{"formula": "Ga2Nd2O7Sr", "sg": "P1, triclinic", "xc": "TASK", "remark": "4f levels left out", "calculated excess of the least direct gap over the band gap in TASK [eV]": 0.00}
{"formula": "ordered Sn0.5Si0.5F3", "sg": "R-3m, rhombohedral", "xc": "TASK", "calculated excess of the least direct gap over the band gap in TASK [eV]": 0.26}
{"formula": "ordered OsGe0.5Si0.5", "sg": "P2_1, monoclinic", "xc": "TASK", "calculated excess of the least direct gap over the band gap in TASK [eV]": 0.11}
{"formula": "AgGaCl4", "sg": "P-42c", "xc": "TASK", "calculated excess of the least direct gap over the band gap in TASK [eV]": 0.00}
{"formula": "ordered Ga0.2Al0.8N", "sg": "P2_1, monoclinic", "xc": "TASK", "calculated excess of the least direct gap over the band gap in TASK [eV]": 0.00}
{"formula": "CoLa2O6Sc", "sg": "P2_1/c, monoclinic", "xc": "TASK", "calculated excess of the least direct gap over the band gap in TASK [eV]": 0.02}
{"formula": "AlCLi", "sg": "F-43m, cubic", "xc": "TASK", "calculated excess of the least direct gap over the band gap in TASK [eV]": 2.73}
{"formula": "MgN2W", "sg": "R3m, rhombohedral", "xc": "TASK", "calculated excess of the least direct gap over the band gap in TASK [eV]": 0.77}
{"formula": "Ba2O4Sr", "sg": "P4/nmm, tetragonal", "xc": "TASK", "calculated excess of the least direct gap over the band gap in TASK [eV]": 0.33}
{"formula": "AlLa2O6Rh", "sg": "R-3, rhombohedral", "xc": "TASK", "calculated excess of the least direct gap over the band gap in TASK [eV]": 0.00}
{"formula": "LiBC", "sg": "P63/mmc", "xc": "TASK", "calculated excess of the least direct gap over the band gap in TASK [eV]": 0.77}
{"formula": "CuFe2HfInSb2Ta2", "sg": "Imm2, orthorhombic", "xc": "TASK", "calculated excess of the least direct gap over the band gap in TASK [eV]": 0.35}
{"formula": "BBe2N4P", "sg": "Pc, monoclinic", "xc": "TASK", "calculated excess of the least direct gap over the band gap in TASK [eV]": 0.21}
{"formula": "chalcopyrite beryllium silicon nitride", "xc": "TASK", "calculated excess of the least direct gap over the band gap in TASK [eV]": 0.00}
{"formula": "BTO", "sg": "P6_3/mmc, hexagonal", "xc": "TASK", "calculated excess of the least direct gap over the band gap in TASK [eV]": 0.00}
{"formula": "AlCoLaO6Y", "sg": "Pc, monoclinic", "xc": "TASK", "calculated excess of the least direct gap over the band gap in TASK [eV]": 0.00}